Crystal & Space group & System & Method & Remark & Result \\
\hline
O1 Zn1 & - & Rh$_{\mathrm{Zn}}$, charge-neutral, N↑ − N↓ = 3 & HSE06 (partly with r²SCAN force constants) + T-matrix & not checked against measurements; leaves out scattering by the defect's spin or reorientation & lowest resonant phonon-scattering frequency, sharp or broad, from the scattering phase shifts 2.1 THz \\
β-Si$_3$N$_4$(0001) with 6.0 NH$_2$/nm² and 6.0 NH/nm² & - & band of the Si-N stretch of NH2 bonded to Hf and Si (mixed with the motion of the slab's own bonds; symmetric Si-N stretch of N bonded to Hf and two Si; 5 modes per cell) at the reacting site after the step N-HfCl2(NH2)* + NH3 → N-HfCl(NH2)2* + HCl (earlier: HfCl4 binds at N-H and loses Cl as HCl, then NH3 replaces the grafted group's Cl with NH2, releasing HCl), cell area 1.5 nm² & rev-vdW-DF2 & not checked against measurements; the product may have lower forms; less sure, as it couples to atoms that were held & IR intensity per cell from the dynamic dipole normal to the surface 83 km/mol \\
substrate-free Hf$_{0.5}$Zr$_{0.5}$O$_2$ film 6 cation layers thick, cut parallel to the (101) plane of the tetragonal P42/nmc crystal & - & indexed on a 3.6 × 3.6 × 5.2 Å cell, Hf and Zr in alternate planes, with 2 H2O taken up on each face, doped with 1 Ge for Hf per 45 Å² cell, dopants in the second cation layer at the face with the higher vacuum level before doping & one-shot HSE06 on r²SCAN+rVV10 orbitals and geometries & not checked against measurements & Ge dopant formation energy with rutile GeO$_2$ as source and monoclinic HfO$_2$ as sink -0.055 eV per Ge \\
SiC & P63mc & Ni on Si's site at the threading edge (a-type) dislocation, 4H polytype, Burgers vector 1/3⟨11-20⟩, line along [0001], glide plane (1-100), lowest core structure found, one defect per 10.1 Å of line & HSE06 on r²SCAN geometries & not checked against measurements & stable q (core site, E$_F$ − E$_V$ = E$_g$/2) -1 e; lowest-formation-energy charge state in the bulk crystal, E$_F$ at midgap -1 e; 0/-1 charge-state transition energy at the dislocation core, referenced to the bulk valence band edge 1.33 eV; charge transition level ε(+1/0) in the bulk, relative to the VBM 0.43 eV; charge transition level ε(0/-1) in the bulk, relative to the VBM 0.82 eV; charge transition level ε(-1/-2) in the bulk, relative to the VBM 2.29 eV \\
diamond(111), with one H on each top C atom, after adsorbing 1.1 HCl per nm² & - & 0.88 nm² cell & r²SCAN+rVV10 & a rebuilt layer, which a real surface needn't reach & number of broken back bonds per cell 1 \\
quartz (SiO$_2$) & P3$_2$21 & S$_{\mathrm{O}}$-H$_{\mathrm{i}}$ complex, charge 0, spin 1/2, about C1 symmetry, nucleus: S with 2 Si at 2.08 to 2.09 Å and 1 H at 2.21 Å, part of the defect, 2.21 Å from the atom with the most spin & PBEsol on HSE06 geometries & this charge is never the stable one & net unpaired spin inside the atomic Voronoi polyhedron 0.167 electrons \\
monoclinic ZrO$_2$ & P2$_1$/c & Y$_{\mathrm{Zr}}$-H$_{\mathrm{i}}$ complex, lowest-energy configuration for each charge state & DD-r²SCAN & the pair may not be bound; not checked against measurements & charge-state -2 relaxation volume, Fermi level pinned to the valence band edge 15.7 Å^3; Ω$_{rel}$ for q = -2 with E$_F$ at the conduction-band minimum 15.1 Å^3; slope of defect formation energy vs. (001) biaxial tensile strain, charge state -2, Fermi level at VBM -181 meV/%; ∂E$_{form}$/∂ε for [100] uniaxial loading with free lateral relaxation, tensile strain positive, charge -2, Fermi energy at the VBM -184 meV/% \\
GaMe3 adsorbed on bare amorphous Al2O3 & - & molecularly adsorbed at 0.90 per nm² & r²SCAN+rVV10 & partly dissociated, with a bond stretched by over 18%; one small patch, and a learned potential made the glass; at best metastable, as a reacted form is lower in r2SCAN+rVV10 & sum of the net atomic Bader charges over the adsorbate -0.07 e; E$_{vac}$(after adsorption) − E$_{vac}$(before adsorption) -0.69 eV \\
HfZrO4 & Pc & C on O's site next to Y on Hf's site, an ordered alloy, in its lowest form at each charge & r²SCAN & the pair may not be bound; the supercell may bias an open shell's anisotropy; not checked against measurements & slope of defect formation energy vs. (001) biaxial tensile strain, charge state -2, Fermi level at VBM -232 meV/%; ∂E$_{form}$/∂ε for [100] uniaxial loading with free lateral relaxation, tensile strain positive, charge -2, Fermi energy at the VBM -31 meV/% \\
reactant complex (RC) for the ligand-exchange reaction Hf(CH$_3$)$_3$F + Al(CH$_3$)$_3$ → Hf(CH$_3$)$_4$ + Al(CH$_3$)$_2$F in the gas phase & - & multiplicity = 1 & ωB97X-D3(BJ) & - & MBO(C–Al) for the additional bond between reactants 1 and 2 0.75; sum of Hirshfeld charges on the atoms of the first reactant -0.08 e \\
AlH$_3$F at Al-terminated ZrAl$_3$(110) (D0₂₃ phase) & - & - & rev-vdW-DF2 & - & Bader net charge Q$_{ads}$ -1.47 e; change in work function due to adsorption of one adsorbate per 1.47 nm² 0.20 eV; maximum harmonic vibrational wavenumber of the adsorbate 1883 cm⁻¹ \\
non-crystalline In–Ga–Zn oxide with [In]:[Ga]:[Zn] = 1:4:1 & - & O atom (bonded to 1 In and 2 Ga; 3.49 Å from the defect) at an O vacancy (charge 0; the missing O was bonded to 3 Ga; nearest metals Ga at 1.5 Å, Ga at 1.6 Å, Ga at 2.6 Å, Ga at 3.5 Å and Zn at 3.5 Å) & HSE06 on r²SCAN geometries & such values missed their lab check; a learned potential made the glass & oxygen-17 quadrupolar coupling C_Q 5.60 MHz \\